Calculated properties

Si3N4, recoiling N atom, β-Si3N4 structure, on a threefold axis, bonded to 3 Si, 182-atom cell at 0 K, kicked about 3° off the line of one of its bonds, away from that neighbour, 58° from pointing at a bonded neighbour, 92° from the c axis, on a line that passes 1.2 Å from the N atom 2.5 Å ahead, one trajectory after a recoil of 17.2 eV | r2SCAN molecular dynamics | displacement of the primary knock-on atom from its lattice site at 292.62 fs: 2.91 Å
Si [Fd$\bar{3}$m, no. 227], silicon recoil atom, E$_{PKA}$ = 15.7 eV, single run, coordination 4 Si, 144-atom box, 0 K, recoil angle ≈3° to [211] and 22° to a PKA-to-neighbor bond vector, impact parameter b = 0.9 Å for Si 2.2 Å ahead | r2SCAN molecular dynamics | displacement of the primary knock-on atom from its lattice site at 3.27 fs: 0.34 Å | displacement of the primary knock-on atom from its lattice site at 5.54 fs: 0.56 Å | displacement of the primary knock-on atom from its lattice site at 8.03 fs: 0.77 Å | displacement of the primary knock-on atom from its lattice site at 11.06 fs: 0.98 Å | displacement of the primary knock-on atom from its lattice site at 16.67 fs: 1.22 Å | displacement of the primary knock-on atom from its lattice site at 24.75 fs: 1.47 Å
Al2O3, recoiling Al atom, corundum structure, bonded to 6 O, 190-atom cell at 0 K, kicked about 3° off the line of one of its bonds, towards that neighbour, 3° from pointing at a bonded neighbour, 115° from the c axis, on a line that passes 0.1 Å from the O atom 1.9 Å ahead, one trajectory after a recoil of 39.1 eV | r2SCAN molecular dynamics | displacement of the primary knock-on atom from its lattice site at 3.37 fs: 0.55 Å | displacement of the primary knock-on atom from its lattice site at 4.73 fs: 0.74 Å | displacement of the primary knock-on atom from its lattice site at 7.75 fs: 0.99 Å | displacement of the primary knock-on atom from its lattice site at 11 fs: 1.08 Å | displacement of the primary knock-on atom from its lattice site at 15.86 fs: 1.13 Å | displacement of the primary knock-on atom from its lattice site at 24.1 fs: 1.05 Å